DFT results

We ran PBE on PbSnK8I12 (P2/m) (remark: doubtful: it includes the strain energy of another functional's geometry) and found that its mixing enthalpy with respect to Pbam K4PbI6 and Pbam K4SnI6 is -0.011 meV per atom.